First-principles data

Calculations on the Ne + Fe system (two neutral atoms in free space) (pair energy minus the sum of the isolated-atom energies, lowest state found) with scalar-relativistic MP2 (remark: not checked against measurements) yield an interatomic potential at 0.15 Å of 9015.4 eV, an interatomic potential at 0.2 Å of 5120.3 eV, an interatomic potential at 0.25 Å of 3197.3 eV, an interatomic potential at 0.3 Å of 2152.1 eV, an interatomic potential at 0.35 Å of 1499.5 eV and an interatomic potential at 0.4 Å of 1029.7 eV.

Calculations on the Be + Re system (two neutral atoms in free space) (pair energy minus the sum of the isolated-atom energies, lowest state found) with scalar-relativistic ωB97M-V (remark: not checked against measurements; lacks spin-orbit coupling, which matters here) yield an interatomic potential at 1.3 Å of 9.691 eV, an interatomic potential at 1.4 Å of 6.244 eV, an interatomic potential at 1.5 Å of 3.926 eV, an interatomic potential at 1.6 Å of 2.382 eV, an interatomic potential at 1.8 Å of 0.859 eV and an interatomic potential at 2 Å of 0.303 eV.